Computed values

formula  symmetry  functional  result
MgFeZn  No. 74  r²SCAN  states at the Fermi level per eV per atom of its element (Fe 3d) 0.81; states at the Fermi level per eV per atom of its element (Zn 3d) 0.012
AgAu3Zn  No. 2  r²SCAN  states at the Fermi level per eV per atom of its element (Ag 4d) 0.045; states at the Fermi level per eV per atom of its element (Au 5d) 0.070; states at the Fermi level per eV per atom of its element (Zn 3d) 0.006
Rh3PdGe2  No. 26  r²SCAN  states at the Fermi level per eV per atom of its element (Rh 4d) 0.87; states at the Fermi level per eV per atom of its element (Pd 4d) 0.38; states at the Fermi level per eV per atom of its element (Ge 4s) 0.040; states at the Fermi level per eV per atom of its element (Ge 4p) 0.22
CsHgBr3  No. 221  r²SCAN+rVV10  states at the Fermi level per eV per atom of its element (Hg 5d) 0.099; states at the Fermi level per eV per atom of its element (Br 4p) 0.19